When a surface Cu atom (bonded to 9 Cu, and to C of the adsorbate; 0.1 Å above the adsorbate-free surface's top heavy atom; one of 3 alike) beside the adsorbed product of the step AlMe3 → AlMe2* + Me* on uncovered (111) face of copper (at a coverage of 1.14/nm²) is calculated with r2SCAN on r2SCAN+rVV10 geometries (remark: the product may have lower forms), the Cu Bader charge (ground state) is 0.12 e, the Bader charge on core-ionised Cu, counting the hole's positive charge is 0.62 e and the spread of the Cu 2p3/2 initial-state shifts across like atoms (highest minus lowest) is 0.06 eV.